Calculated properties

Q: What does DFT-PBEsol give for a 2D form of BiInSb$_2$Te$_6$ (remark: doubtful)?
A: The ionization energy is 4.97 eV.